L21 ZrCu₂In by PBEsol (remark: without LO-TO splitting) -> highest optical phonon frequency at Γ 193 cm^-1